Simulation summary

When kesterite Cu2BeSnSe4 (temperature: 300, grain: 20, mass of: Sn, mass: 64.0) is calculated with Boltzmann equation in r2SCAN+rVV10, with Sn's mass set to 64, the share of κ_lat due to interband phonon tunnelling at 300 K (r2SCAN, Boltzmann equation, mass substitution on one element) is 1.53 %, the four-phonon contribution to the total scattering rate of heat-carrying phonons at 300 K with one element's mass modified (BTE, r2SCAN) is 15.2 %, the phonon mean free path at 50% cumulative lattice thermal conductivity at 300 K (BTE, r2SCAN, one element's mass changed) is 131.7 nm, the κph,a (300 K, r2SCAN BTE, modified mass for one atomic species) is 6.41 W/(m·K), the phonon thermal conductivity along the b axis at T = 300 K from r²SCAN Boltzmann transport calculations with the mass of one atomic species modified is 6.41 W/(m·K) and the c-axis lattice thermal conductivity at 300 K from the Boltzmann transport equation in r2SCAN with the atomic mass of one element altered is 6.35 W/(m·K).
When the gallium aluminum nitride Ga3AlN4 (#31) (temperature: 300, mass of: Al, mass: 69.7) is calculated with Boltzmann equation in r2SCAN, with Al's mass set to 69.7, the share of κ_lat due to interband phonon tunnelling at 300 K (r2SCAN, Boltzmann equation, mass substitution on one element) is 0.00 %, the four-phonon contribution to the total scattering rate of heat-carrying phonons at 300 K with one element's mass modified (BTE, r2SCAN) is 5.0 %, the phonon mean free path at 50% cumulative lattice thermal conductivity at 300 K (BTE, r2SCAN, one element's mass changed) is 385.2 nm, the κph,a (300 K, r2SCAN BTE, modified mass for one atomic species) is 200.56 W/(m·K), the phonon thermal conductivity along the b axis at T = 300 K from r²SCAN Boltzmann transport calculations with the mass of one atomic species modified is 197.02 W/(m·K) and the c-axis lattice thermal conductivity at 300 K from the Boltzmann transport equation in r2SCAN with the atomic mass of one element altered is 203.28 W/(m·K).
When the beryllium tin phosphide BeSnP2 (#122) (temperature: 300, grain: 20, mass of: P, mass: 74.9) is calculated with Boltzmann equation in r2SCAN+rVV10, with P's mass set to 74.9, the share of κ_lat due to interband phonon tunnelling at 300 K (r2SCAN, Boltzmann equation, mass substitution on one element) is 0.40 %, the four-phonon contribution to the total scattering rate of heat-carrying phonons at 300 K with one element's mass modified (BTE, r2SCAN) is 6.8 %, the phonon mean free path at 50% cumulative lattice thermal conductivity at 300 K (BTE, r2SCAN, one element's mass changed) is 262.5 nm, the κph,a (300 K, r2SCAN BTE, modified mass for one atomic species) is 32.01 W/(m·K), the phonon thermal conductivity along the b axis at T = 300 K from r²SCAN Boltzmann transport calculations with the mass of one atomic species modified is 32.01 W/(m·K) and the c-axis lattice thermal conductivity at 300 K from the Boltzmann transport equation in r2SCAN with the atomic mass of one element altered is 30.90 W/(m·K).
We ran Boltzmann equation in r2SCAN, with Sn's mass set to 28.1 on SnGe3O8 (P3221) (temperature: 300, mass of: Sn, mass: 28.1) and found that its share of κ_lat due to interband phonon tunnelling at 300 K (r2SCAN, Boltzmann equation, mass substitution on one element) is 18.00 %, its four-phonon contribution to the total scattering rate of heat-carrying phonons at 300 K with one element's mass modified (BTE, r2SCAN) is 24.0 %, its phonon mean free path at 50% cumulative lattice thermal conductivity at 300 K (BTE, r2SCAN, one element's mass changed) is 32.4 nm, its κph,a (300 K, r2SCAN BTE, modified mass for one atomic species) is 2.09 W/(m·K), its phonon thermal conductivity along the b axis at T = 300 K from r²SCAN Boltzmann transport calculations with the mass of one atomic species modified is 2.09 W/(m·K) and its c-axis lattice thermal conductivity at 300 K from the Boltzmann transport equation in r2SCAN with the atomic mass of one element altered is 4.69 W/(m·K).
When the potassium indium telluride KInTe2 (#140) (temperature: 300, mass of: K, mass: 85.5) is calculated with Boltzmann equation in r2SCAN+rVV10, with K's mass set to 85.5, the share of κ_lat due to interband phonon tunnelling at 300 K (r2SCAN, Boltzmann equation, mass substitution on one element) is 5.00 %, the four-phonon contribution to the total scattering rate of heat-carrying phonons at 300 K with one element's mass modified (BTE, r2SCAN) is 16.0 %, the phonon mean free path at 50% cumulative lattice thermal conductivity at 300 K (BTE, r2SCAN, one element's mass changed) is 14.5 nm, the κph,a (300 K, r2SCAN BTE, modified mass for one atomic species) is 0.91 W/(m·K), the phonon thermal conductivity along the b axis at T = 300 K from r²SCAN Boltzmann transport calculations with the mass of one atomic species modified is 0.91 W/(m·K) and the c-axis lattice thermal conductivity at 300 K from the Boltzmann transport equation in r2SCAN with the atomic mass of one element altered is 2.26 W/(m·K).
When MgMoN2 (P63/mmc) (temperature: 300, mass of: Mg, mass: 96.0) is calculated with Boltzmann equation in r2SCAN, with Mg's mass set to 96, the share of κ_lat due to interband phonon tunnelling at 300 K (r2SCAN, Boltzmann equation, mass substitution on one element) is 0.41 %, the four-phonon contribution to the total scattering rate of heat-carrying phonons at 300 K with one element's mass modified (BTE, r2SCAN) is 5.6 %, the phonon mean free path at 50% cumulative lattice thermal conductivity at 300 K (BTE, r2SCAN, one element's mass changed) is 56.7 nm, the κph,a (300 K, r2SCAN BTE, modified mass for one atomic species) is 49.25 W/(m·K), the phonon thermal conductivity along the b axis at T = 300 K from r²SCAN Boltzmann transport calculations with the mass of one atomic species modified is 49.25 W/(m·K) and the c-axis lattice thermal conductivity at 300 K from the Boltzmann transport equation in r2SCAN with the atomic mass of one element altered is 28.56 W/(m·K).
When the magnesium vanadium nitride Mg2VN3 (#36) (temperature: 300, mass of: Mg, mass: 112.5) is calculated with Boltzmann equation in r2SCAN, with Mg's mass set to 112.5, the share of κ_lat due to interband phonon tunnelling at 300 K (r2SCAN, Boltzmann equation, mass substitution on one element) is 0.93 %, the four-phonon contribution to the total scattering rate of heat-carrying phonons at 300 K with one element's mass modified (BTE, r2SCAN) is 3.4 %, the phonon mean free path at 50% cumulative lattice thermal conductivity at 300 K (BTE, r2SCAN, one element's mass changed) is 168.3 nm, the κph,a (300 K, r2SCAN BTE, modified mass for one atomic species) is 17.04 W/(m·K), the phonon thermal conductivity along the b axis at T = 300 K from r²SCAN Boltzmann transport calculations with the mass of one atomic species modified is 19.09 W/(m·K) and the c-axis lattice thermal conductivity at 300 K from the Boltzmann transport equation in r2SCAN with the atomic mass of one element altered is 19.47 W/(m·K).
We ran Boltzmann equation in r2SCAN, with K's mass set to 85.5 on KY(TeO3)2 (Pnma) (temperature: 300, mass of: K, mass: 85.5) and found that its share of κ_lat due to interband phonon tunnelling at 300 K (r2SCAN, Boltzmann equation, mass substitution on one element) is 44.51 %, its four-phonon contribution to the total scattering rate of heat-carrying phonons at 300 K with one element's mass modified (BTE, r2SCAN) is 27.0 %, its phonon mean free path at 50% cumulative lattice thermal conductivity at 300 K (BTE, r2SCAN, one element's mass changed) is 3.2 nm, its κph,a (300 K, r2SCAN BTE, modified mass for one atomic species) is 0.66 W/(m·K), its phonon thermal conductivity along the b axis at T = 300 K from r²SCAN Boltzmann transport calculations with the mass of one atomic species modified is 1.25 W/(m·K) and its c-axis lattice thermal conductivity at 300 K from the Boltzmann transport equation in r2SCAN with the atomic mass of one element altered is 0.60 W/(m·K).